First-principles data

InHCl4 [C2/c] by r2SCAN+rVV10 (remark: The exfoliation energy lies outside the usual range, so it may be wrong) -> exfoliation energy per unit area 4.7 meV Å⁻², E_exf per atom 15 meV/atom, exfoliation energy from a more stable stacking 12.9 meV Å⁻², monolayer ionization energy 8.34 eV, single-layer electron affinity 3.92 eV